Simulation summary

Q: What does DFT (r2SCAN) give for the (110) surface of Ti5NbCo4 (P4/mmm) (8.3 Å film) (remark: doubtful)?
A: The mean distance to the nearest neighbour is 2.502 Å, the distance between the film's outermost nuclei is 6.479 Å and the shortest distance between two atoms is 2.382 Å.

Q: What does DFT (r2SCAN) give for the (110) surface of LaY4Al5 (P4/mmm) (10.2 Å film)?
A: The mean distance to the nearest neighbour is 3.102 Å, the distance between the film's outermost nuclei is 8.432 Å and the shortest distance between two atoms is 3.048 Å.

Task: estimate the DFT (r2SCAN) result for tetragonal Ba2SrGa(110) surface (P4/mmm, No. 123) (14.5 Å thick film).
Answer: mean distance to the nearest neighbour 3.610 Å, distance between the film's outermost nuclei 11.87 Å and shortest distance between two atoms 3.381 Å

Task: estimate the r2SCAN+D3(BJ) result for a sheet of Ga2SeS (R3m) (2 layers).
Answer: mean distance to the nearest neighbour 2.393 Å, height between the outermost atoms 12.60 Å and mean spacing of the layers 7.931 Å

Q: What does DFT (r2SCAN) give for hexagonal Ti4GaC2Se(11-20) surface (P-6m2, No. 187) (4.7 Å thick film)?
A: The mean distance to the nearest neighbour is 2.192 Å, the distance between the film's outermost nuclei is 4.394 Å and the shortest distance between two atoms is 2.022 Å.

Q: What does DFT (r2SCAN) give for the (001) surface of Au5Ag6Sn (Immm) (12.3 Å film)?
A: The mean distance to the nearest neighbour is 2.865 Å, the distance between the film's outermost nuclei is 10.39 Å and the shortest distance between two atoms is 2.826 Å.

Q: What does DFT (r2SCAN) give for tetragonal Mg3AuAg2(110) surface (P4/mmm, No. 123) (9.3 Å thick film)?
A: The mean distance to the nearest neighbour is 2.817 Å, the distance between the film's outermost nuclei is 7.260 Å and the shortest distance between two atoms is 2.778 Å.

Q: What does DFT (r2SCAN) give for the (101) surface of CoNbGe2 (P4/nmm) (13.5 Å film)?
A: The mean distance to the nearest neighbour is 2.479 Å, the distance between the film's outermost nuclei is 13.02 Å and the shortest distance between two atoms is 2.256 Å.